First-principles data

At the HSE06 level, the (10-11) surface of CoCu (space group R-3m) (4.3 Å film) shows a calculated band gap of 0.00 eV.
According to HSE06, the (110) surface of SrPb2F6 (space group Immm) (10.1 Å film) has a calculated band gap of 5.75 eV.
At the r²SCAN level, the (110) surface of PtPd5Ag4 (space group P4/mmm) (5.9 Å film) shows a calculated band gap of 0.00 eV.
At the HSE06 level, the (11-20) surface of LaAuGe (space group P-6m2) (4.4 Å film) shows a calculated band gap of 0.00 eV.
At the PBEsol level, Ga2In2P3As (space group Cmm2) shows a calculated band gap of 0.58 eV.
At the HSE06 level, the (101) surface of Hf4NbZn5 (space group P4/mmm) (13.0 Å film) shows a calculated band gap of 0.00 eV.
At the OFR2 level, the (11-20) surface of HfPo (space group P63/mmc) (9.3 Å film) shows a calculated band gap of 0.00 eV.
At the HSE06 level, CrRu5 (space group Cm) shows a calculated band gap of 0.00 eV.
According to HSEsol, Y5PdIn4 (space group P4/mmm) has a calculated band gap of 0.00 eV.
At the HSE06 level, the (010) surface of Cd2HgSe2Te (space group Cm) (4.4 Å film) shows a calculated band gap of 2.44 eV.
According to B1WC, CuAgAs2O4 (space group P1) has a calculated band gap of 3.32 eV.
At the PBEsol level, the (100) surface of U2Fe2Sn (space group P4/mbm) (10.8 Å film) shows a calculated band gap of 0.00 eV.
At the HISS+SOC level, the (100) surface of BaCaSi (space group Pnma) (4.2 Å film) shows a calculated band gap of 0.63 eV.
According to HSE06, the (0001) surface of Ta2Mo3 (space group R-3m) (13.9 Å film) has a calculated band gap of 0.00 eV.
At the rVV10 level, Co3RhTe4Br4 (space group R3m) shows a calculated band gap of 0.54 eV.
At the HISS level, a film with its surfaces parallel to the (11-20) planes of RbScS2 (about 10 Å thick, with Cs for the outermost Rb) shows a calculated band gap of 3.21 eV.
At the HISS level, the (11-20) surface of Ga2Al2NP3 (space group R3m) (5.5 Å film) shows a calculated band gap of 1.72 eV.
According to HISS+SOC, the (11-20) surface of BaRh2Zn (space group R3m) (6.6 Å film) has a calculated band gap of 0.00 eV.
At the r²SCAN level, the (110) surface of Ru2Al3 (space group I4/mmm) (6.5 Å film) shows a calculated band gap of 0.00 eV.
At the LDA level, the (010) surface of Y6Rh5Cu (space group Cmmm) (7.2 Å film) shows a calculated band gap of 0.00 eV.
According to HSE06, KEuPdO3 (space group C2/m) has a calculated band gap of 2.04 eV.
At the HISS level, Cu4AuSn (space group C2) shows a calculated band gap of 0.00 eV.
According to HSE06, the (11-20) surface of Sc4InSnC2 (space group P-6m2) (6.6 Å film) has a calculated band gap of 0.00 eV.
At the HSE06 level, the (110) surface of TiPdCuIn (space group F-43m) (11.1 Å film) shows a calculated band gap of 0.00 eV.
At the HSEsol level, the (100) surface of KAgSe (space group P4/nmm) (8.9 Å film) shows a calculated band gap of 1.45 eV.
At the MS-PBEl level, Co2FeGe (space group Pm-3m) shows a calculated band gap of 0.00 eV.
According to r²SCAN, a film with its surfaces parallel to the (100) planes of V3Mo (about 9 Å thick ({100} on the underlying cubic axes)) has a calculated band gap of 0.00 eV.
At the HSE06 level, the (10-10) surface of Y4AuCu2Zn (space group R-3m) (5.7 Å film) shows a calculated band gap of 0.00 eV.
According to M05-2X, InSbTe2S (space group Cm) has a calculated band gap of 2.27 eV.
When bulk CuAlSe2 (I-42d) is measured, the band gap is 2.67 eV (direct). At the HSE06 level, the (11-20) surface of CuAlSe2 (space group R3m) (11.9 Å film) shows a calculated band gap of 1.42 eV.
At the HISS level, the (100) surface of Sc2NiIn2Sn4 (space group Cmmm) (6.3 Å film) shows a calculated band gap of 0.00 eV.
According to MS-B86bl, HfZrVSe6 (space group R3) has a calculated band gap of 0.00 eV.